Computed values

formula, space group, system, theory, remark, result
zinc-blende ZnS, F-43m, "Ag on Zn's site next to interstitial H, charge 0, C3v symmetry, local vibrational mode: the 4th highest of 4, mostly of atoms other than the defect's H, in a phonon gap", DFT (r2SCAN), -, "modal KE fraction (S neighbour, 1.37 Å from defect H) 0.68; normalized kinetic energy distribution (KED) weight of the Zn atom contributing most to the mode out of 3 nearby 0.06; squared amplitude of the normalised mass-weighted eigenvector on a nearby Zn atom (2nd largest value among 3 such atoms) 0.06; mode kinetic energy fraction on the 3rd-largest contributor of 3 nearby Zn atoms 0.05; fractional contribution of the defect's hydrogen atom to the kinetic energy of the mode 0.02"
dissociation of adsorbed SiH3SiHSiH3 to adsorbed SiH3SiH and SiH3 on Si-terminated HfSi(210) (lattice constants b < c < a), -, -, rev-vdW-DF2, not checked against measurements; an adsorbate has partly split, "energy change of the surface reaction, each species adsorbed on its own -0.10 eV"
amorphous In-Ga-Zn oxide (In:Ga:Zn = 3:1:2), -, "Zn atom (bonded to 4 O; 3.94 Å from the defect) at an O vacancy holding two H (charge 0; as two H on metals; the missing O was bonded to 2 In, 1 Ga and 1 Zn; nearest metals In at 2.0 Å, In at 2.2 Å, Ga at 2.3 Å, Zn at 2.8 Å and Ga at 3.3 Å)", DFT (r2SCAN), not checked against measurements; a learned potential made the glass; includes a lasting rearrangement of the glass; with the core hole its sign may differ, "initial-state zinc 1s core-electron binding energy minus its mean value in the film without defects -0.24 eV; Zn 1s binding energy shift without final-state effects, relative to the same atom in the absence of the defect 0.00 eV"
a-GaZnO (Ga:Zn = 2:1), -, "Ga atom (with a share of the trapped electrons; neighbours O at 1.88, 1.93 and 1.98 Å; H at 2.05 Å; nearest metal Ga at 2.42 Å; 1.47 Å from the defect) at an O vacancy holding one H (charge -1; as H on metal; the missing O was bonded to 3 Ga; nearest metals Ga at 1.5 Å, Ga at 1.7 Å, Ga at 2.1 Å, Zn at 3.6 Å and Ga at 3.6 Å)", r²SCAN ΔSCF, "not checked against measurements; a learned potential made the glass; metals trap two of the electrons; without the cell's charged background, about 0.2 eV higher per unit of positive charge", "EB(Ga 2p) − ⟨EB(Ga 2p, defect-free film)⟩ -0.40 eV"
GaAlSb2, P-4m2, "Rh on Ga's site, an ordered alloy", r²SCAN+rVV10, the spin is unsure; a lower state may be missing, "unpaired-spin count for q = +1 1; m_loc(Rh), q = +1, PAW-sphere projection 0.36 Bohr magnetons"
amorphous In-Zn oxide (In:Zn = 5:1), -, "O atom (bonded to 3 In at 2.10 to 2.12 Å), defect-free, quenched sample 6", LAK on r²SCAN geometries, such values missed their lab check; a learned potential made the glass, electric quadrupole coupling constant C_Q of the O-17 nucleus 4.44 MHz
the reaction AlHF2* → AlF2* + H* on Al/Ru-terminated RuAl(110), -, -, harmonic transition-state theory on RPBE//rev-vdW-DF2, -, "base-10 logarithm of the forward reaction rate constant in s⁻¹ at 200 °C 11.5; base-10 logarithm of the forward reaction rate constant in s⁻¹ at 300 °C 11.8; base-10 logarithm of the forward reaction rate constant in s⁻¹ at 400 °C 12.1; log10 γ at 300 °C, γ = reaction probability per gas-surface collision 0.0"
diamond cubic Si, "Fd-3m, no. 227", "Sb substitutional adjacent to a Pt substitutional, total spin moment of 0 μB in the +1 charge state and 1 μB in the 0 charge state", HISS, such values missed their lab check, "vertical emission energy for recombination of a conduction band electron with the defect in charge state +1 0.58 eV; E_opt (vertical), electron photoionization to the conduction band from charge 0 0.90 eV; vertical emission energy for radiative capture of a hole by the defect in charge state 0 0.52 eV; vertical valence-band-to-defect transition energy, initial charge +1 0.84 eV"
SiH3(NMe2) adsorbed on a free monolayer of MoSe2, -, "non-dissociative adsorption, θ = 0.66 nm⁻²", r²SCAN+rVV10, -, shortest nonbonded H···Se distance between adsorbate H and surface Se 3.01 angstrom
cassiterite (SnO2), -, "Co atom occupying a Sn lattice site, charge +1, spin 1, about C2v symmetry, nucleus: Sn with 6 O at 2.03 to 2.28 Å, 3.92 Å from the atom with the most spin, mean of 2 alike", hybrid DFT (HSE06), the ground state is unsure, ∫(ρ↑ − ρ↓) dV over the atom's Voronoi cell -0.006 electrons; s-orbital spin population in the atom's PAW sphere -0.002 electrons; p-orbital spin population in the atom's PAW sphere -0.005 electrons; d-projected spin magnetization within the atom's PAW sphere -0.003 electrons; atomic f spin population ρf (PAW sphere) 0.001 electrons
VSi2, "P6_222, no. 180", "O interstitial defect, O absorbed from O2 gas into its preferred site, coordinated to 2 Si and 2 V", DFT (r2SCAN), not checked against measurements, solution energy E_sol excluding zero-point energy 0.18 eV; E_sol (with ZPE) 0.23 eV
HCOOH* → HCO* + OH* step on acac-precovered Ru(0001) (2.5 acac nm⁻²), -, "1.59 nm² cell, acac: acetylacetonate", optB88-vdW//rev-vdW-DF2, not checked against measurements; an adsorbed state may be short-lived, "energy change of the surface reaction, each species adsorbed on its own -0.87 eV"
wurtzite AlN, "P6_3mc, no. 186", "Mg atom occupying an Al lattice site adjacent to a C atom occupying a N lattice site, global-minimum configuration found for each charge state", DFT (r2SCAN), the spin is unsure; not checked against measurements, "acceptor ionization energy (0/1-) 0.80 eV; ∂(ε(0/-1) − E_VBM)/∂P 0 meV/GPa; pressure dependence of the (0/-1) level depth below EC, d(EC − ET)/dP 42 meV/GPa"
w-AlN with 6.25% Si and 2.08% compensating vacancies on the cation sublattice, -, "(0001) epitaxial film, biaxial strain of +3%, alloy modelled by one Al44Si3N48 SQS, spatially uniform P reversal passing through hexagonal BN-like layers", DFT (LDA), not checked against measurements, energy barrier for polarization reversal 174.6 meV per formula unit; energy difference between the reversed and initial states at fixed dopant positions -0.3 meV per formula unit; half the switched polarization along c 122.5 μC cm⁻²
a Si dangling bond (backed by two Si and one O) with Sb in place of the Si near the interface of SiO2 on Si0.75Ge0.25(001) strained to Si, -, 0.8 Å into the Si0.75Ge0.25 from interface 2, DFT (r2SCAN), one site in one model; shallow levels aren't counted, charge state stable throughout the band gap of Si0.75Ge0.25 0.00 e
amorphous In-Zn oxide (In:Zn = 1:3), -, "Zn atom (bonded to 5 O at 1.94 to 2.43 Å), defect-free, quenched sample 7", r²SCAN with semicore states, such values missed their lab check; a learned potential made the glass, ⁶⁷Zn NQCC (C_Q) 28.5 MHz
"rearranged form of amorphous HfO2 with F, then modified (O replaced by 2 F: 0.8 per nm²)", -, "recoil ejection of HfF from the surface, outward-normal kick to HfF (2× Hf-O, 5× Hf-F surface bonds, Hf at −1.77 Å relative to the highest atom), 1.19 nm² cell area, 0 K, one trajectory, 16.41 eV recoil", r²SCAN molecular dynamics, "may be off, as the trajectory didn't conserve energy well; a learned potential made the glass", rise in potential energy 14.38 fs into the simulation 1.56 eV; rise in potential energy 26.65 fs into the simulation 3.43 eV; rise in potential energy 42.41 fs into the simulation 5.06 eV; rise in potential energy 62.38 fs into the simulation 6.15 eV; rise in potential energy 84.28 fs into the simulation 6.57 eV; rise in potential energy 110.31 fs into the simulation 8.32 eV
dissociation step H2(a) → 2 H(a) over Mo(110) with an acac surface density of 2.3 nm⁻², -, "1.75 nm² cell, acac: acetylacetonate", RPBE//rev-vdW-DF2, not checked against measurements; the layer has a lower arrangement that the search missed, "energy change of the surface reaction, each species adsorbed on its own -0.75 eV"
low-cristobalite SiO2(101) carrying 4.9 single (Q³) SiOH groups per 100 Å², -, "reaction Ge-O-H* + SiH3(NiPr2) → Ge-O-SiH3* + HNiPr2 (next cycle's ligand exchange; following O-H* + GeCl4 → O-GeCl3* + HCl and then O-GeCl3* + H2O → O-GeCl2(OH)* + HCl and then O-GeCl2(OH)* + H2O → O-GeCl(OH)2* + HCl and then O-GeCl(OH)2* + H2O → O-Ge(OH)3* + HCl; the grafted Ge is bonded to one O of the surface), 1.63 nm² supercell", r²SCAN+rVV10, the saddle covers only a later part of the step, μz(TS) − μz(initial surface) per cell with z pointing out of the surface 0.29 e Å
a-InGaO (In:Ga = 1:1), -, "O atom (bonded to 3 In; 3.30 Å from the defect) at an O vacancy (charge +2; the missing O was bonded to 2 In and 1 Ga; nearest metals In at 2.3 Å, In at 2.4 Å, Ga at 3.3 Å, In at 3.4 Å and In at 3.6 Å)", LAK on r²SCAN geometries, such values missed their lab check; a learned potential made the glass, electric quadrupole coupling constant C_Q of the O-17 nucleus 5.23 MHz
product complex of the gas-phase protolysis Co(Me-amd)2 + HI → Co(Me-amd)I + HMe-amd, -, "quartet; HMe-amd: N,N'-dimethylacetamidine, Me-amd: N,N'-dimethylacetamidinate", PBE0-D3(BJ)//ωB97X-D3(BJ), not checked against measurements, ΔH(298 K) relative to separated reactants -182.0 kJ/mol
Al–As bond cleavage in Al(OH)2(H2O)-AsH2 (a cluster model of AlAs) by H3PO4 in aqueous solution, -, "3 additional explicit waters, etchant concentration 1 mol/L, via initial coordination of the entering group to the metal", PBE0-D3(BJ)/SMD//B3LYP-D4, "this method missed its lab check; the metal has fewer neighbors than in many solids, so may react far more easily than its film; the metal may hold too few waters; ωB97M-V's barriers on metals are below measured ones", activation free energy at 25 °C (largest rise from the reactants or any earlier minimum) 38.8 kJ/mol; per-bond log10 TST rate (rate in s⁻¹) for 1 M etchant at T = 25 °C 6.0
"amorphous multicomponent oxide with In, Ga and Zn cations in a mole ratio of 3:2:1", -, "Ga atom (bonded to 4 O; 3.85 Å from the defect) at interstitial H (charge -1; as H on metal; nearest metals In at 1.8 Å, In at 1.9 Å, In at 2.7 Å, In at 3.0 Å and Zn at 3.2 Å)", HSE06 on r²SCAN geometries, such values missed their lab check; a learned potential made the glass; usually not the lowest form at this charge, ⁷¹Ga quadrupolar coupling constant C_Q 13.0 MHz
Pca2_1 ZrO2 (011) slab in vacuum (8 cation layers), -, "polar c axis, coverage of 1 HCl per 38 Å² on each face", one-shot HSE06 on r²SCAN+rVV10 orbitals and geometries, not checked against measurements; includes the effect of the field from its faces' net charge; the bare film is only metastable; it may have no barrier to the lower form; only metastable, "integral adsorption energy per HCl, starting from the uncovered film (negative for exothermic uptake) -2.174 eV"
a-Si3N4 surface at coverages of 4.3 nm⁻² for NH2 and 4.3 nm⁻² for NH, -, "etch step (*N)3Si(NH2) + HCl(g) → (*N)3SiCl + NH3(g) (HCl replacing NH2), surface Si with pre-reaction bonds to N of 1.73, 1.73, 1.79 and 1.79 Å, of which the 1.73 Å one breaks, lateral cell area 1.16 nm²", r²SCAN+rVV10, "this method missed its lab check on barriers; a higher saddle may lie on the way; a proton is already shared or passed in the adsorbed state; its edge-sharing tetrahedra may be unusually reactive; one patch of a glass that a learned potential made; one site of one small amorphous model; the saddle covers only a later part of the step; the surface is metastable, as it has a lower form", energy barrier from the adsorbed reactants to the transition state 1.23 eV
"amorphous multicomponent oxide with In, Ga and Zn cations in a mole ratio of 5:1:6", -, "O atom (bonded to 1 In and 2 Zn; to 2 In and 2 Zn without the defect; 3.30 Å from the defect) at an O vacancy (charge 0; the missing O was bonded to 2 In and 2 Zn; nearest metals In at 1.7 Å, Zn at 1.7 Å, In at 2.4 Å, Zn at 2.7 Å and Zn at 3.1 Å)", DFT (r2SCAN), such values missed their lab check; a learned potential made the glass, electric quadrupole coupling constant C_Q of the O-17 nucleus 1.00 MHz; asymmetry parameter of the nuclear quadrupole interaction 0.39
Mo2C, "Pbcn, no. 60", "Sb atom occupying a C lattice site, element-rich limits at μi = μi(pure element) or where a vacancy formation energy reaches zero, other compounds neglected", PBEsol on r²SCAN geometries, not checked against measurements, "solution energy of Sb under Mo-rich conditions, relative to bulk Sb 6.62 eV; solution energy of Sb under C-rich conditions, relative to bulk Sb 7.22 eV"
bare Pt(111), -, "ordered monolayer of the carboxylic acid C19H38O2 (R-COOH → RCOO* + ½ H2, R = octadecyl)", r²SCAN+rVV10 on rev-vdW-DF2 geometries, "not checked against measurements; a small difference, which magnifies errors", ΔE_rxn per additional molecule for a coverage change from 3.75 to 4.28 nm⁻² (exothermic if negative) -2.5 eV; ΔE_rxn per additional molecule for a coverage change from 4.28 to 5.00 nm⁻² (exothermic if negative) -1.4 eV
ordered Hf0.5Zr0.5O2, "Pc, no. 7", "Y atom occupying a Zr lattice site adjacent to a Ga atom occupying a Hf lattice site, ordered alloy, lowest-energy configuration for each charge state", DFT (r2SCAN), not checked against measurements, "relaxation volume in charge state 0 8.6 Å3; formation energy sensitivity to equibiaxial tensile strain in the (001) plane for the defect with charge 0, ∂E_form/∂ε -118 meV/%; ∂E_form/∂ε for [100] uniaxial loading with free lateral relaxation, tensile strain positive, charge 0 11 meV/%"
reaction Ir(EtCp)(cod)* → Ir(cyclo[CH2CH2CHCHCH2CHCHCH])(EtCp)* + H* on Ir(100), -, "cod: 1,5-cyclooctadiene", harmonic transition-state theory on rev-vdW-DF2, this method missed its lab check on barriers, "base-10 logarithm of the forward reaction rate constant in s⁻¹ at 200 °C 8.4; base-10 logarithm of the forward reaction rate constant in s⁻¹ at 300 °C 9.2; base-10 logarithm of the forward reaction rate constant in s⁻¹ at 400 °C 9.7; log10 γ at 300 °C, γ = reaction probability per gas-surface collision 0.0"
rhombohedral BaTiO3, -, Si atom occupying a Ti lattice site, hybrid DFT (HSE06), this charge state isn't settled, dNN(Si–O) at q = +2 1.66 angstrom; off-centre displacement of the Si atom at charge +2 0.38 angstrom; dNN(Si–O) at q = 0 1.64 angstrom; off-centre displacement of the Si atom at charge 0 0.72 angstrom
GaN, P63mc, "ordered alloy with Mg on 1 of 8 Ga sites, wurtzite structure, neutral Ga7MgN8 cell of symmetry P3m1, in tension along [0001], other stresses relaxed", DFT (r2SCAN), "run without spin, though a magnetic state lies lower at the highest stress", volumetric strain at a tensile strain of 13.6% 9.7 %; volumetric strain at a tensile strain of 15% 11.2 %